At the r2SCAN level, Rb2AgF6 (C2/m) shows a net magnetic moment of 0.00 μB/atom. At the r2SCAN level, orthorhombic Ni$_5$Ru (Pmmn) shows a volume of 11.2 Å³/atom. According to HSE06, monoclinic Pu$_2$Cl$_3$F$_2$ (C2/m) has a calculated least direct gap of 0.38 eV. According to r2SCAN+rVV10, Y3AlC3 (Pmma) has a mean Bader basin volume (Y) of 16.0 Å³, a mean Bader basin volume (Al) of 26.4 Å³ and a mean Bader basin volume (C) of 16.8 Å³. At the r2SCAN level, monoclinic Rh$_4$Ir$_5$Pt (C2/m) shows a shear modulus of 189 GPa, a Young's modulus of 476 GPa, a Poisson ratio of 0.26, a density of 18.4 g/cm³, a hydrostatic bulk modulus of 328 GPa and a universal anisotropy index of 0.20. According to r2SCAN, LaScIr (Pnma) has a resistivity times mean free path along worst axis of 22.4 ×10⁻¹⁶ Ω m². According to r2SCAN, tetragonal ScHfZnIn (P4mm) has a nearest neighbours (Hf–Zn) of 2.86 Å, a nearest neighbours (Sc–Zn) of 2.90 Å and a nearest neighbours (Sc–In) of 3.10 Å. At the r2SCAN+U+rVV10 level, Rb2WSCl5 (I4mm) shows a calculated band gap of 2.02 eV. At the r2SCAN level, monoclinic Mg$_2$HfNb$_3$N$_6$ (C2/m) shows a nearest neighbours (Nb–N) of 2.12 Å, a nearest neighbours (Mg–N) of 2.16 Å and a nearest neighbours (Hf–N) of 2.19 Å. At the r2SCAN level, tetragonal CaPt$_3$Ga$_4$ (P4/mmm) shows a reflectance (450 nm) of 48 %, a reflectance (550 nm) of 66 %, a reflectance (633 nm) of 75 % and a reflectance (650 nm) of 77 %. According to r2SCAN, PtIn3 (Cmcm) (remark: metallic, and in good metals electrons carry most of the heat) has a bulk over shear modulus of 2.67, a longitudinal sound speed of 3.58 km/s, a transverse sound speed of 1.79 km/s, a mean sound speed of 2.01 km/s, a Debye temperature of 214 K and a minimum lattice thermal conductivity of 0.51 W/(m K). At the r2SCAN level, cubic ScMgIr$_4$ (F$\bar{4}$3m) shows a mean Bader charge (Sc) of 1.71 e, a mean Bader charge (Mg) of 1.66 e and a mean Bader charge (Ir) of -0.84 e. According to r2SCAN+rVV10, KAs4O6Cl (P6/mmm) has a bulk modulus of 49 GPa. At the r2SCAN level, monoclinic Sc$_6$SnSe$_5$ (C2/m) shows a formation energy of -1.62 eV/atom. According to r2SCAN, tetragonal Cs$_3$Ca$_2$H$_7$ (I4/mmm) has an electron mass (in the ab plane) of 0.48 m_e. According to r2SCAN, monoclinic LaRhC$_2$ (Cc) has a nearest neighbours (C–C) of 1.35 Å, a nearest neighbours (Rh–C) of 2.07 Å and a nearest neighbours (La–C) of 2.84 Å. At the r2SCAN level, cubic Rh$_7$Si (Fm$\bar{3}$m) shows a nearest neighbours (Rh–Rh) of 2.67 Å and a nearest neighbours (Rh–Si) of 2.67 Å. At the r2SCAN+U level, tetragonal SrCaFeO$_4$ (I4mm) shows a resistivity times mean free path along worst axis of 380 ×10⁻¹⁶ Ω m² and a spin polarisation of current of 100 %. At the r2SCAN+rVV10 level, triclinic C$_{21}$H$_{24}$O$_8$S$_2$ (P1) shows a distance to the next valence band of 0.08 eV. According to r2SCAN+rVV10, rhombohedral InZr$_4$Te$_8$ (R$\bar{3}$m) has a states at the Fermi level per eV per atom of its element (In 5s) of 0.092, a states at the Fermi level per eV per atom of its element (In 5p) of 0.033, a states at the Fermi level per eV per atom of its element (Zr 4d) of 0.84, a states at the Fermi level per eV per atom of its element (Te 5s) of 0.008 and a states at the Fermi level per eV per atom of its element (Te 5p) of 0.093. At the r2SCAN+U shifted to the HSE06 gap level, MgV3O4F4 (Pm) shows a refractive index at long wavelengths of 2.05, an electronic permittivity of 4.21, a refractive index at 589 nm of 2.23, a birefringence at long wavelengths of 0.258, a birefringence at 589 nm of 0.709 and an onset of direct absorption at 1 per μm of 1.83 eV. At the r2SCAN level, tetragonal Ta$_2$RuRh (I4/mmm) shows an absorption of a small sphere in water (400 to 700 nm) of 8.8 μm²/μm³ and an absorption of a small sphere in water (700 to 1350 nm) of 6.5 μm²/μm³. At the HSE06 level, orthorhombic AgMnO$_2$ (Cmcm) shows a sizes of the largest moments within atomic spheres (Mn) of 3.34 μB. According to r2SCAN, orthorhombic Ca$_3$Si (Pnma) has a states at the Fermi level of 0.23 per eV per atom.